| formula | case | functional | remark | stiffness coefficient C44 [GPa] | stiffness coefficient C55 [GPa] | stiffness coefficient C66 [GPa] |
|---|---|---|---|---|---|---|
| polar orthorhombic (Pca21) ZrO2 with Si on 6.25% of the cation sites | (001) film at -1% biaxial strain, one quasi-random Zr30Si2O64 cell, single domain, axis 1 the long one and 3 along the polarization as counted from fluorite | DFT (LDA) | not checked against measurements | 71 | 49 | 101 |
| polar orthorhombic (Pca21) ZrO2 with Gd on 6.25% of the cation sites, Ce on 3.12% of the cation sites and compensating vacancies on 1.56% of the O sites | stress-free, one quasi-random Zr29Gd2CeO63 cell, single domain, axis 1 the long one and 3 along the polarization as counted from fluorite | DFT (LDA) | not checked against measurements | 77 | 77 | 107 |